crystal & symmetry & method & volume per atom [Å3/atom] \\
\hline
NaICl$_2$ & R$\bar{3}$m, No. 166 & DFT-LDA & 27.3 \\